At the hybrid DFT (HSE06) level, Ga2GeSe (I-42d, tetragonal) shows a bulk modulus B of 58 GPa.
At the DFT (PBEsol) level, Ag2AlGaSSe3 (P1, triclinic) shows a bulk modulus B of 47 GPa.
According to DFT (r2SCAN), TiIr4Al3 (I4/mmm, tetragonal) has a bulk modulus B of 249 GPa.
At the EAM (force field) level, Co3NiCu8 (P-3m1) shows a bulk modulus B of 133 GPa.
According to DFT (PBEsol), Mo2RhCu (Pmmm, orthorhombic) has a bulk modulus B of 262 GPa.
According to DFT (PBEsol), CdZn4Al2 (C2/m, monoclinic) has a bulk modulus B of 76 GPa.
At the DFT (PBEsol) level, AuPd2Sn (P4/mmm, tetragonal) shows a bulk modulus B of 167 GPa.
At the DFT (PBEsol) level, Ti4Al3 (P6/mmm, hexagonal) shows a bulk modulus B of 122 GPa.
According to DFT (PBEsol), In3Al2P4Bi (R3m, rhombohedral) has a bulk modulus B of 63 GPa.
At the DFT (PBEsol) level, MgPbSnS3 (P3m1) shows a bulk modulus B of 65 GPa.
According to hybrid DFT (HSE06), LaLu2In3 (P4/mmm, tetragonal) has a bulk modulus B of 58 GPa.
According to N12, In3Al3NP5 (P3m1, trigonal) has a bulk modulus B of 86 GPa.